Simulation summary

1. VMoSi (No. 62): r²SCAN D(E) averaged from about 0.4 eV below to about 0.4 eV above EF 0.757 states/eV per atom
2. CoPd2 (Cmcm), spins up-up-down-down: WC D(E) averaged from about 0.4 eV below to about 0.4 eV above EF 1.603 states/eV per atom, maximum spin magnetic moment on a single atom 1.987 μ_B, relative energy vs. the run started with all spins parallel 192.0 meV per Co atom
3. SnZrSe3Te (No. 6): rev-vdW-DF2 E_f -0.71 eV atom⁻¹
4. CsCoCl3 (No. 194), biaxial ε∥ = +1.5%, (0001) plane: HSE03 magnetization M 0.60 μB/atom
5. Na2K2ZnBi2 (R-3m): optB88-vdW E_f -0.34 eV atom⁻¹
6. V2AuAl (I4/mmm), on the lattice of Ta2AuAl: r²SCAN D(E) averaged from about 0.2 eV below to about 0.2 eV above EF 0.896 states/eV per atom, average electron speed at the Fermi level 2.767 10⁵ m/s, modulus of rigidity (Hill average) 43.93 GPa, Young's modulus (Voigt–Reuss–Hill average) 112.1 GPa, second-order elastic constant C11 105.1 GPa, second-order elastic constant C12 81.54 GPa
7. NbPt4Se8Te2 (No. 156), under 1 GPa: MS0 D(E) averaged from about 0.4 eV below to about 0.4 eV above EF 0.311 states/eV per atom
8. LiZrRhPb (No. 216): optB88-vdW lowest zone-centre optic mode frequency (negative when imaginary) 140.3 1/cm
9. Sc3MoCo4 (No. 123): r²SCAN volume per atom 15.0 Å³ per atom
10. Mn2HfTeO8 (No. 65), ferromagnetic (001) planes stacked antiferromagnetically: mBEEF maximum spin magnetic moment on a single atom 3.712 μ_B, energy referenced to the solution from a ferromagnetic initial guess -372.5 meV per Mn atom
11. ordered GaTe0.5S0.5 (No. 164), -0.8% uniaxial strain parallel to [1-100]: r²SCAN+D3(BJ) strain energy Es 0.466 meV per atom, tension-positive uniaxial stress -0.679 GPa
12. Mn4Co3Pd (No. 123): GGA-PBEsol magnetization M 2.12 μB/atom
13. AlAsSiS (P3m1), -0.5% biaxial strain in the (0001) plane: r²SCAN+D3(BJ) strong-absorption onset (α = 10 μm⁻¹) 2.921 eV, spectral reflectance at 589 nm 26.60 %, refractive index n (λ = 589 nm) 3.130, Im(ñ) at 589 nm 0.000, refractive index n (λ = 193 nm) 2.543, Im(ñ) at 193 nm 2.188
14. SnGe3Si6 (Imm2): optPBE-vdW (remark: doubtful: the gap is so narrow that the bands may be inverted) conduction-band effective mass 0.27 m_0
15. Ti4Rh4Sb3As (P-43m): r²SCAN conduction-band effective mass 0.61 m_0
16. wadsleyite (Mg2SiO4) (Imma), +3.6% biaxial strain in the (001) plane: DFT-LDA calculated minimum direct band gap 4.375 eV [lab value: unstrained Mg2SiO4 (forsterite, Pnma): band gap = 8.7 eV (300 K, normal-incidence specular reflectance)]
17. SrAg2S2 (No. 139): optB88-vdW bulk modulus 63 GPa
18. Cu5Al3 (No. 156): HSE volume per atom 13.4 Å³ per atom
19. MgVI4 (No. 12), uud spin arrangement: DFT-LDA calculated band gap Eg 0.82 eV
20. Ta8Nb2VMo (No. 139): SevenNet-0 (machine-learned potential) volume per atom 17.7 Å³ per atom
21. ZnAuAg3 (No. 1): GGA-PBEsol E_f -0.06 eV atom⁻¹
22. RhPt5Ag4 (No. 123): HSE D(E) averaged from about 0.2 eV below to about 0.2 eV above EF 0.427 states/eV per atom
23. Fe6MnGe (No. 123): GGA-PBEsol volume per atom 11.1 Å³ per atom
24. alpha-MoB2 (P6/mmm), +3% biaxial strain in the (11-20) plane, other dimensions held: r²SCAN+D3(BJ) D(E) averaged from about 0.2 eV below to about 0.2 eV above EF 0.512 states/eV per atom, average electron speed at the Fermi level 6.296 10⁵ m/s, strain energy Es 34.37 meV per atom, average in-plane normal stress (+ tensile, − compressive) 19.86 GPa